| formula | space group | method | states at the Fermi level [per eV per atom] |
|---|---|---|---|
| BaRh3BAs | Cmcm | DFT (r2SCAN) | 0.26 |
| Zr3Ir2AuAl3 | P-62m | DFT (r2SCAN) | 0.33 |
| MgPd6In5 | Cmmm | DFT (r2SCAN) | 0.31 |
| Hf2ZrIr3 | Cmmm | DFT (r2SCAN) | 0.64 |
| LaPd4In2Ga | R-3m | DFT (r2SCAN) | 0.48 |
| Sr8Sb5S | I-4 | r2SCAN+rVV10 | 0.52 |
| Sc2AuAl3 | Pmm2 | DFT (r2SCAN) | 0.56 |
| Ti5Ta2Nb5 | C2/m | DFT (r2SCAN) | 1.35 |
| Au2AlBi | R-3m | DFT (r2SCAN) | 0.36 |
| ScMn2Si2 | I4/mmm | DFT (r2SCAN) | 0.39 |
| CaPd6Bi6 | Immm | DFT (r2SCAN) | 0.53 |
| Nb6RhPd | I4/mmm | DFT (r2SCAN) | 1.04 |
| LaZn3Ga3 | P21/m | DFT (r2SCAN) | 0.27 |
| Nb2Co3Ni3 | Pmmm | DFT (r2SCAN) | 0.55 |
| Sr2IrSn8 | P4/mmm | DFT (r2SCAN) | 0.24 |
| V6CN2 | P42/mnm | DFT (r2SCAN) | 0.91 |
| NbRuPt | Cmcm | DFT (r2SCAN) | 0.89 |
| YMg2Sn3 | Cmmm | DFT (r2SCAN) | 0.39 |
| ScMgAl2 | Cmcm | DFT (r2SCAN) | 0.32 |
| La2MgAl7 | P-4m2 | DFT (r2SCAN) | 0.58 |
| ScCrAs2 | R-3m | DFT (r2SCAN) | 0.11 |
| Sr5In2Al3Sn | P-6m2 | DFT (r2SCAN) | 0.39 |
| Y4PdAl3 | P4/mmm | DFT (r2SCAN) | 0.34 |
| Ta2Nb5Ru | Pbam | DFT (r2SCAN) | 0.87 |
| Zr3Co2Ir | Cmmm | DFT (r2SCAN) | 0.60 |
| MgTi2Al2 | P4/mbm | DFT (r2SCAN) | 0.86 |
| Cr6NiIr5 | Immm | DFT (r2SCAN) | 1.17 |
| Ta4Fe7Si6 | Im-3m | DFT (r2SCAN) | 0.27 |
| Sr4Pd3Si | Pmm2 | DFT (r2SCAN) | 0.45 |
| Ni2F5 | C2/m | r2SCAN+U | 0.15 |
| Ca3MgCu2 | C2/m | DFT (r2SCAN) | 0.63 |
| Ca2AgSi | Fm-3m | DFT (r2SCAN) | 0.49 |